Measurements on YbAl2 (phase not stated) find a Debye temperature of 233 K (4.2 K, effective value for Yb site, 170Yb Mössbauer recoil-free fraction). According to DFT-r2SCAN, cubic ytterbium dialuminide (Fd-3m, no. 227) (remark: metallic, and in good metals electrons carry most of the heat) has a bulk over shear modulus of 1.27, a longitudinal sound speed of 4.81 km/s, a transverse sound speed of 2.98 km/s, a mean sound speed of 3.29 km/s, a Debye temperature of 361 K and a minimum lattice thermal conductivity of 0.81 W/(m K).